First-principles data

Compound; Symmetry; Case; Theory; Remark; Result
zinc-blende GaAs; F-43m, no. 216; Nb_Ga, charge +1, 1 unpaired electron, no free-carrier scattering; r2SCAN + T-matrix and Boltzmann transport; "this method missed its lab check on dopants that give free carriers; the defect's scattering is probably a little low; leaves out scattering by the defect's spin or reorientation; sensitive to a small gap between the defect's levels"; "lattice thermal conductivity at 300 K (1e17 defects/cm³) 42.5 W/(m K); lattice thermal conductivity at 300 K (1e18 defects/cm³) 41.9 W/(m K); lattice thermal conductivity at 300 K (1e19 defects/cm³) 37.7 W/(m K); lattice thermal conductivity at 300 K (1e20 defects/cm³) 23.7 W/(m K); lattice thermal conductivity at 300 K (1e21 defects/cm³) 9.40 W/(m K)"
4H-SiC; -; Cr_C, 4H polytype, quasi-cubic (k) C site, neutral, 2 unpaired electrons, Cr relaxed off the site, like an interstitial beside a vacancy, averaged over directions; HSE06 (partly with r2SCAN force constants) + T-matrix and Boltzmann transport; "the same calculation in r2SCAN missed its lab check; leaves out scattering by the defect's spin or reorientation; rough, as it's largely extrapolated to long waves; from a small supercell, whose images affect the defect strongly"; lattice thermal conductivity at 300 K (1e21 defects/cm³) 63.4 W/(m K)
α-Ga₂O₃; R-3c, no. 167; B_Ga, charge +4, B relaxed off the site, no free-carrier scattering, 1e20 defects/cm³; HSE06 (partly with r2SCAN force constants) + T-matrix and Boltzmann transport; "the same calculation in r2SCAN missed its lab check on dopants that give free carriers; the defect's scattering is probably a little low; rough, as an atom is too loosely held to be harmonic"; "lattice thermal conductivity at 300 K (perpendicular to c) 8.03 W/(m K); lattice thermal conductivity at 300 K (along c) 9.33 W/(m K)"
sphalerite ZnSe; -; Al_Zn, charge +1, no free-carrier scattering, 1e20 defects/cm³; HSE06 (partly with r2SCAN force constants) + T-matrix and Boltzmann transport; "the same calculation in r2SCAN missed its lab check on dopants that give free carriers; the defect's scattering is probably a little low"; "lattice thermal conductivity at 300 K (free paths limited by boundaries to 20 nm) 3.71 W/(m K); lattice thermal conductivity at 300 K (free paths limited by boundaries to 100 nm) 7.19 W/(m K); lattice thermal conductivity at 300 K (free paths limited by boundaries to 1000 nm) 11.9 W/(m K)"
zinc-blende Ge₀.₅Si₀.₅; F-43m, no. 216; Ir_Si, ordered model, charge +1, no free-carrier scattering, 1e20 defects/cm³; HSE06 (partly with r2SCAN force constants) + T-matrix and Boltzmann transport; "the same calculation in r2SCAN missed its lab check on dopants that give free carriers; from a small supercell, whose images affect the defect strongly; the real, disordered material conducts heat much less well"; "lattice thermal conductivity at 300 K (free paths limited by boundaries to 20 nm) 7.99 W/(m K); lattice thermal conductivity at 300 K (free paths limited by boundaries to 100 nm) 15.8 W/(m K); lattice thermal conductivity at 300 K (free paths limited by boundaries to 1000 nm) 24.9 W/(m K)"
α-BeO; -; P_Be, charge +1, no free-carrier scattering, 1e20 defects/cm³, averaged over directions; PBEsol (partly with r2SCAN force constants) + T-matrix and Boltzmann transport; "the same calculation in r2SCAN missed its lab check on dopants that give free carriers; the defect's scattering is probably a little low; from a small supercell, whose images affect the defect strongly; rough, as an atom is too loosely held to be harmonic"; lattice thermal conductivity at 300 K (with only the defect's force-constant change) 123 W/(m K)
zinc-blende GaSb; F-43m, no. 216; Hf_Ga, charge +1, no free-carrier scattering, 1e20 defects/cm³; PBEsol (partly with r2SCAN force constants) + T-matrix and Boltzmann transport; "the same calculation in r2SCAN missed its lab check on dopants that give free carriers; the defect's scattering is probably a little low; the host's gap nearly or wholly closes in this functional"; lattice thermal conductivity at 300 K (with only the defect's force-constant change) 12.5 W/(m K)
wurtzite ZnO; -; Cu_Zn, charge +1, 2 unpaired electrons, no free-carrier scattering, 1e20 defects/cm³, averaged over directions; r2SCAN + T-matrix and Boltzmann transport; "this method missed its lab check on dopants that give free carriers; the defect's scattering is probably a little low; leaves out scattering by the defect's spin or reorientation; the change in the bonds probably reaches beyond the atoms calculated; sensitive to a small gap between the defect's levels"; lattice thermal conductivity at 300 K (with only the defect's force-constant change) 39.3 W/(m K)
zinc-blende BP; -; Clᵢ, charge +1, no free-carrier scattering, 1e20 defects/cm³; r2SCAN + T-matrix and Boltzmann transport; this method missed its lab check on dopants that give free carriers; "lattice thermal conductivity at 300 K (free paths limited by boundaries to 20 nm) 26.7 W/(m K); lattice thermal conductivity at 300 K (free paths limited by boundaries to 100 nm) 59.6 W/(m K); lattice thermal conductivity at 300 K (free paths limited by boundaries to 1000 nm) 108 W/(m K)"
rutile SnO₂; -; Cu_Sn, charge -1, 2 unpaired electrons, no free-carrier scattering, 1e20 defects/cm³, averaged over directions; PBEsol (partly with r2SCAN force constants) + T-matrix and Boltzmann transport; "the same calculation in r2SCAN missed its lab check on dopants that give free carriers; leaves out scattering by the defect's spin or reorientation"; lattice thermal conductivity at 300 K (with only the defect's mass change) 35.5 W/(m K)
cubic C; Fd-3m, no. 227; Ba_C, charge -2, no free-carrier scattering, 1e20 defects/cm³; HSE06 (partly with r2SCAN force constants) + T-matrix and Boltzmann transport; "the same calculation in r2SCAN missed its lab check on dopants that give free carriers; from a small supercell, whose images affect the defect strongly"; "lattice thermal conductivity at 300 K (free paths limited by boundaries to 20 nm) 59.6 W/(m K); lattice thermal conductivity at 300 K (free paths limited by boundaries to 100 nm) 152 W/(m K); lattice thermal conductivity at 300 K (free paths limited by boundaries to 1000 nm) 270 W/(m K)"
bixbyite In₂O₃; Ia-3, no. 206; Au_In, S6-symmetric In site, neutral, 1e20 defects/cm³; HSE06 (partly with r2SCAN force constants) + T-matrix and Boltzmann transport; the same calculation in r2SCAN missed its lab check; "lattice thermal conductivity at 300 K (with only the defect's mass change) 11.8 W/(m K); lattice thermal conductivity at 300 K (with only the defect's force-constant change) 12.0 W/(m K)"